DFT results

formula  space group  system  theory  remark  result  lab value
(0001)-oriented hexagonal Mn₄Sb₃Te surface  P-6m2  -  DFT-r2SCAN  -  work function φ 4.67 eV  -
LaB2O4Cl  P-1  -  DFT-r2SCAN  -  mass per unit volume 3.98 g cm⁻³; energy above the lowest-energy combination of other phases -4 meV per atom; cohesive energy 6.58 eV/atom  -
vanadium(IV) oxide(M1)  P2₁/c  -  r2SCAN+U+rVV10  the magnetic order is undecided  maximum atomic magnetic moment μ_max 0.82 Bohr magnetons; magnetization 0.40 T; energy change from FM to the most stable non-FM ordering 0.0 meV per magnetic atom  -
La2TiN3  C2/c  -  DFT-r2SCAN  -  G 59 GPa; Young modulus 154 GPa  -
tetragonal LaPdSb₂  P4/nmm  -  r2SCAN+rVV10  -  G 30 GPa; Young modulus 80 GPa  -
cubic Ti (titanium)  P4₁32  (211)-oriented surface  DFT-r2SCAN  -  specific surface energy 1.96 J m⁻²  Ti (P63/mmc): mean surface energy 1.7 J/m²
Sc3Ge4  Cmcm  interstitial O  DFT-r2SCAN  -  binding energy E_b of one inserted O atom 3.49 eV; ΔV_rel(O_i) 10.8 Å^3; O-induced change in net cell magnetic moment (one atom added) 0.00 Bohr magnetons  -
orthorhombic Al₂VO₅  Cmcm  double counting: following, bands: pbesol, kelvin: 600  PBEsol+DMFT at 600 K, paramagnetic  -  paramagnetic DMFT band gap 0.4 eV; maximum persistent local magnetic moment along one axis in the paramagnetic state (DMFT) 0.99 Bohr magnetons; maximum instantaneous local moment along a single axis (DMFT) 1.54 Bohr magnetons  -
orthorhombic Rb₂CrO₄ (dirubidium chromate)  Pnma  (010)-oriented surface, ISPIN = 1  DFT-r2SCAN  -  specific surface energy 0.29 J m⁻²  -
(010)-oriented monoclinic Nb₂VC₂ surface  C2/m  -  DFT-r2SCAN  -  specific surface energy 2.13 J m⁻²  -
monoclinic Cd₂P₂Se₆ (cadmium phosphorus triselenide)  C2/m  -  r2SCAN+rVV10  -  enthalpy of formation -0.41 eV/atom  -
rhombohedral InAlO₃  R-3  -  DFT-HSE06  -  calculated bandgap energy 4.33 eV  -